r2SCAN run on Ca2Pt3CuGa4 (P-4m2) finished: Cu quadrupolar coupling magnitude = 18.9 MHz, highest Cu NQR frequency = 9.43 MHz
r2SCAN run on BBaHO₃ (P2₁/c) finished: H quadrupolar coupling magnitude = 0.159 MHz, highest H NQR frequency = 0.124 MHz, electric field gradient V_zz at B = 2.55 ×10²¹ V/m², η_Q(B) = 0.53, B quadrupolar coupling magnitude = 2.50 MHz, highest B NQR frequency = 1.31 MHz
r2SCAN run on AlNiSc₂ (P4/mmm) finished: Ni quadrupolar coupling magnitude = 0.441 MHz, highest Ni NQR frequency = 0.221 MHz, electric field gradient V_zz at Al = -0.68 ×10²¹ V/m², η_Q(Al) = 0.00, Al quadrupolar coupling magnitude = 2.41 MHz, highest Al NQR frequency = 0.722 MHz
r2SCAN run on orthorhombic Cu₂GeMnSe₄ finished: Mn quadrupolar coupling magnitude = 9.28 MHz, highest Mn NQR frequency = 2.76 MHz, electric field gradient V_zz at Ge = 0.63 ×10²¹ V/m², η_Q(Ge) = 0.16, Ge quadrupolar coupling magnitude = 2.97 MHz, highest Ge NQR frequency = 0.495 MHz
r²SCAN+rVV10 run on KBiSnCl6 (P42nm) finished: Bi quadrupolar coupling magnitude = 62.2 MHz, highest Bi NQR frequency = 10.3 MHz, electric field gradient V_zz at Sn = -2.33 ×10²¹ V/m², η_Q(Sn) = 0.03
r2SCAN run on BrMoS (F-43m) finished: S quadrupolar coupling magnitude = 6.93 MHz, highest S NQR frequency = 3.47 MHz, electric field gradient V_zz at Br = -17.1 ×10²¹ V/m², η_Q(Br) = 0.00, Br quadrupolar coupling magnitude = 128 MHz, highest Br NQR frequency = 64.0 MHz
r2SCAN run on Rb2MgSn (Cmcm) finished: Mg quadrupolar coupling magnitude = 19.4 MHz, highest Mg NQR frequency = 5.81 MHz, electric field gradient V_zz at Sn = 2.70 ×10²¹ V/m², η_Q(Sn) = 0.78
r2SCAN run on Ba₂Pd₃Sn₄Zn (P-4m2) finished: Zn quadrupolar coupling magnitude = 2.99 MHz, highest Zn NQR frequency = 0.897 MHz
r²SCAN+U+rVV10 run on Cl₆RbVY (P-31c) finished: Cl quadrupolar coupling magnitude = 10.1 MHz, highest Cl NQR frequency = 5.40 MHz
r2SCAN run on HfCu2 (P6/mmm) finished: Cu quadrupolar coupling magnitude = 35.2 MHz, highest Cu NQR frequency = 17.6 MHz
r2SCAN run on Li3Sc2AlS6 (C2/m) finished: Al quadrupolar coupling magnitude = 1.09 MHz, highest Al NQR frequency = 0.318 MHz
r2SCAN run on Sc₂Si₂Zr (P4/mbm) finished: Zr quadrupolar coupling magnitude = 38.8 MHz, highest Zr NQR frequency = 11.6 MHz, electric field gradient V_zz at Si = -2.45 ×10²¹ V/m², η_Q(Si) = 0.56